Calculated properties

Calculations on holes in monoclinic CdSeO4·H2O (space group P21/c) with HSE06 with spin–orbit coupling yield a Seebeck coefficient at 600 K (doping 1e+18 per cm³) of 720 μV/K, a Seebeck coefficient at 600 K (doping 1e+19 per cm³) of 522 μV/K, a Seebeck coefficient at 600 K (doping 1e+20 per cm³) of 325 μV/K and a Seebeck coefficient at 600 K (doping 1e+21 per cm³) of 140 μV/K.

Calculations on holes in Sc2Te3 (space group P21/m) with HSE06 with spin–orbit coupling yield a Seebeck coefficient at 600 K (doping 1e+18 per cm³) of 452 μV/K, a Seebeck coefficient at 600 K (doping 1e+19 per cm³) of 307 μV/K and a Seebeck coefficient at 600 K (doping 1e+20 per cm³) of 132 μV/K.

Calculations on electrons in MgHfO3 (space group R3c) with r2SCAN with spin–orbit coupling yield a Seebeck coefficient at 600 K (doping 1e+18 per cm³) of -826 μV/K, a Seebeck coefficient at 600 K (doping 1e+19 per cm³) of -628 μV/K, a Seebeck coefficient at 600 K (doping 1e+20 per cm³) of -430 μV/K and a Seebeck coefficient at 600 K (doping 1e+21 per cm³) of -233 μV/K.

Calculations on electron carriers in tetragonal palladium zinc selenide (Pd5ZnSe) (space group P4/mmm) with r2SCAN with spin–orbit coupling (remark: The undoped crystal's own electrons and holes change the coefficient by 10 μV/K or more up to 10²¹ per cm³ at 300 K, up to 10²¹ at 600 K and up to 10²¹ at 900 K, and the second set's often at heavier doping and lower temperature too. Those values, of which some even have their sign reversed, hang on the overlap, and on giving electrons and holes the same relaxation time. r2SCAN can close a real gap. HSE06 gives these bands no gap) yield a Seebeck coefficient at 600 K (doping 1e+18 per cm³) of 27 μV/K, a Seebeck coefficient at 600 K (doping 1e+19 per cm³) of 27 μV/K, a Seebeck coefficient at 600 K (doping 1e+20 per cm³) of 28 μV/K and a Seebeck coefficient at 600 K (doping 1e+21 per cm³) of 30 μV/K.

Calculations on holes in tetragonal silver cadmium tin telluride (Ag2CdSnTe4) (space group I-42m) with HSE06 with spin–orbit coupling yield a Seebeck coefficient at 600 K (doping 1e+18 per cm³) of 401 μV/K, a Seebeck coefficient at 600 K (doping 1e+19 per cm³) of 332 μV/K, a Seebeck coefficient at 600 K (doping 1e+20 per cm³) of 163 μV/K and a Seebeck coefficient at 600 K (doping 1e+21 per cm³) of 59 μV/K.

With HSE06 with spin–orbit coupling, we obtain for electron carriers in GdFeO3-type BaZrS3 a Seebeck coefficient at 600 K (doping 1e+18 per cm³) of -624 μV/K, a Seebeck coefficient at 600 K (doping 1e+19 per cm³) of -428 μV/K, a Seebeck coefficient at 600 K (doping 1e+20 per cm³) of -241 μV/K and a Seebeck coefficient at 600 K (doping 1e+21 per cm³) of -78 μV/K.

Calculations on electron carriers in trigonal LiBaPO4 (space group P31c) with HSE06 with spin–orbit coupling yield a Seebeck coefficient at 600 K (doping 1e+18 per cm³) of -508 μV/K, a Seebeck coefficient at 600 K (doping 1e+19 per cm³) of -312 μV/K and a Seebeck coefficient at 600 K (doping 1e+20 per cm³) of -135 μV/K.

Calculations on electrons in Sr3ZnSb2O9 (space group P-3m1) with HSE06 with spin–orbit coupling yield a Seebeck coefficient at 600 K (doping 1e+18 per cm³) of -404 μV/K, a Seebeck coefficient at 600 K (doping 1e+19 per cm³) of -214 μV/K and a Seebeck coefficient at 600 K (doping 1e+20 per cm³) of -70 μV/K.

Calculations on electron carriers in orthorhombic sodium silver sulfide (Na3AgS2) (space group Ibam) with HSE06 with spin–orbit coupling yield a Seebeck coefficient at 600 K (doping 1e+18 per cm³) of -464 μV/K, a Seebeck coefficient at 600 K (doping 1e+19 per cm³) of -270 μV/K and a Seebeck coefficient at 600 K (doping 1e+20 per cm³) of -105 μV/K.

With HSE06 with spin–orbit coupling, we obtain for holes in rhombohedral barium scandium oxide (Ba3Sc4O9) (space group R-3) a Seebeck coefficient at 600 K (doping 1e+18 per cm³) of 728 μV/K, a Seebeck coefficient at 600 K (doping 1e+19 per cm³) of 530 μV/K, a Seebeck coefficient at 600 K (doping 1e+20 per cm³) of 339 μV/K and a Seebeck coefficient at 600 K (doping 1e+21 per cm³) of 179 μV/K.

Calculations on electron carriers in orthorhombic cesium cerium copper sulfide (CsCeCuS3) (space group Cmcm) with r2SCAN with spin–orbit coupling (remark: The undoped crystal's own electrons and holes change the coefficient by 10 μV/K or more up to 10¹⁹ per cm³ at 600 K and up to 10²⁰ at 900 K, and the second set's often at heavier doping and lower temperature too. Those values, of which some even have their sign reversed, hang on the gap, and on giving electrons and holes the same relaxation time. r2SCAN usually makes a gap too narrow. HSE06 gives these bands a gap of 1.69 eV; The electrons are so heavy that they may hop rather than move in bands, which the calculation assumes) yield a Seebeck coefficient at 600 K (doping 1e+18 per cm³) of 543 μV/K, a Seebeck coefficient at 600 K (doping 1e+19 per cm³) of -436 μV/K, a Seebeck coefficient at 600 K (doping 1e+20 per cm³) of -471 μV/K and a Seebeck coefficient at 600 K (doping 1e+21 per cm³) of -277 μV/K.

Calculations on electron carriers in tetragonal strontium tin oxide (Sr2SnO4) (space group P42/ncm) with r2SCAN with spin–orbit coupling yield a Seebeck coefficient at 600 K (doping 1e+18 per cm³) of -468 μV/K, a Seebeck coefficient at 600 K (doping 1e+19 per cm³) of -273 μV/K and a Seebeck coefficient at 600 K (doping 1e+20 per cm³) of -107 μV/K.

With r2SCAN with spin–orbit coupling, we obtain for electron carriers in orthorhombic Ba3GeS5 (space group Pnma) a Seebeck coefficient at 600 K (doping 1e+18 per cm³) of -634 μV/K, a Seebeck coefficient at 600 K (doping 1e+19 per cm³) of -436 μV/K, a Seebeck coefficient at 600 K (doping 1e+20 per cm³) of -243 μV/K and a Seebeck coefficient at 600 K (doping 1e+21 per cm³) of -74 μV/K.

With r2SCAN with spin–orbit coupling, we obtain for electron carriers in trigonal strontium bismuth oxide (SrBi2O6) (space group P-31m) a Seebeck coefficient at 600 K (doping 1e+18 per cm³) of -476 μV/K, a Seebeck coefficient at 600 K (doping 1e+19 per cm³) of -281 μV/K and a Seebeck coefficient at 600 K (doping 1e+20 per cm³) of -114 μV/K.

With r2SCAN with spin–orbit coupling, we obtain for holes in monoclinic Zn2VO3(PO4) (space group Cm) a Seebeck coefficient at 600 K (doping 1e+18 per cm³) of 678 μV/K, a Seebeck coefficient at 600 K (doping 1e+19 per cm³) of 480 μV/K, a Seebeck coefficient at 600 K (doping 1e+20 per cm³) of 285 μV/K and a Seebeck coefficient at 600 K (doping 1e+21 per cm³) of 117 μV/K.

Calculations on electrons in Zr(HPO3)2 (space group P-3) with HSE06 with spin–orbit coupling yield a Seebeck coefficient at 600 K (doping 1e+18 per cm³) of -652 μV/K, a Seebeck coefficient at 600 K (doping 1e+19 per cm³) of -454 μV/K, a Seebeck coefficient at 600 K (doping 1e+20 per cm³) of -265 μV/K and a Seebeck coefficient at 600 K (doping 1e+21 per cm³) of -130 μV/K.